Computed values

Calculations on ScZr4N in C2/c with r²SCAN yield an elastic constant (C46) of 1.1 GPa.

Calculations on Y3Mg3Pt2Ag in P-62m, hexagonal with r²SCAN yield an elastic constant (C11) of 109 GPa, an elastic constant (C12) of 61.8 GPa, an elastic constant (C13) of 70.4 GPa, an elastic constant (C33) of 105 GPa and an elastic constant (C44) of 31.6 GPa.